First-principles data

Task: estimate the MS2 result for SrY2Cl8 (P4/mmm, no. 123) (remark: doubtful: it includes the strain energy of another functional's geometry).
Answer: heat of formation -2.5 eV/atom

Task: estimate the rMS-RPBEl result for HfZr4In (P4/mmm, no. 123).
Answer: heat of formation -0.1 eV/atom

Task: estimate the PBEsol result for AuCu4Ni2 (P-1, no. 2).
Answer: heat of formation 0.0 eV/atom

Q: What does PBEsol give for SrYLuF8 (C2/c, no. 15)?
A: The heat of formation is -4.1 eV/atom.

Task: estimate the HSE06 result for Ca3HfMn2O9 (P-3m1, no. 164).
Answer: heat of formation -2.7 eV/atom

Q: What does PBEsol give for VSTe (P2/m, no. 10) (remark: doubtful: it includes the strain energy of another functional's geometry)?
A: The heat of formation is -0.6 eV/atom.

Task: estimate the r²SCAN result for ScMo2B6 (P6/mmm, no. 191).
Answer: heat of formation -0.6 eV/atom

Q: What does r²SCAN give for Pb5Ge3O8 (I4mm, no. 107)?
A: The heat of formation is -1.2 eV/atom.